ensemble Monte Carlo (on r2SCAN's valleys corrected by HSE06) predicts that defect chalcopyrite HgGa<sub>2</sub>Te<sub>4</sub> has an electron velocity roll-off from the peak field E<sub>p</sub> to 2E_p of 18 %, an electron peak velocity v<sub>peak</sub> of 0.81 10⁷ cm/s, an applied field needed to bring electrons to 90% of their highest drift velocity of 15 kV/cm, a Monte Carlo electron mobility along the field of 670 cm² V⁻¹ s⁻¹, an average electron energy at 20 kV/cm of 0.122 eV and an electron ⟨v⟩ over the first 50 nm travelled at F = 20 kV/cm of 0.83 10⁷ cm/s.
Boltzmann equation in r2SCAN predicts that Cd3BeS4 in Pmn21 (temperature: 300) has a lattice thermal conductivity (κ<sub>xx</sub> + κ<sub>yy</sub> + κ<sub>zz</sub>)/3 at 300 K in r2SCAN of 5.56 W m⁻¹ K⁻¹, a κ<sub>lat</sub> along the lowest-conductivity axis (T = 300 K, BTE, r²SCAN) of 4.92 W m⁻¹ K⁻¹, a max-to-min anisotropy ratio of the phonon thermal conductivity at 300 K from r²SCAN BTE calculations of 1.22, a mean relative phonon linewidth at 300 K (r2SCAN) of 1.2 % and a proportion of κ<sub>L</sub> due to wave-like phonon tunnelling at 300 K (Boltzmann equation, r2SCAN) of 1.82 %.
Meep, on r2SCAN predicts that hexagonal BaZnSn in P6<sub>3</sub>/mmc, no. 194 has a WGP extinction ratio at 193 nm of 10.3 dB and a transmission of the wire grid at 193 nm of 26 %.
DFT-PBEsol gives tetragonal Co<sub>4</sub>Be<sub>3</sub>B (101) in P4/mmm, no. 123 a work function Φ of 4.59 eV.
r2SCAN+rVV10 predicts that Sr14Nb6O29 in P1 has a density of 5.23 g cm⁻³, a formation energy with respect to competing phases of 0 meV per atom and a cohesive energy per atom of 6.29 eV/atom.
r2SCAN, with independent particles gives cubic Hf<sub>6</sub>Fe<sub>16</sub>Si<sub>7</sub> in Fm-3m, no. 225 an extinction coefficient k of the film at 365 nm of 2.65 and a Re(ñ) of the film at 365 nm of 2.38.
r2SCAN+rVV10 predicts that trigonal CoC<sub>6</sub>N<sub>6</sub>H<sub>3</sub> (10-11) in P-31m, no. 162 (NSP calculation) (remark: perhaps lowered by a distortion) has a surface energy γ of 0.41 J m-2.
DFT-r2SCAN gives CsCl-type CaPd (221) a surface energy γ of 0.88 J m-2.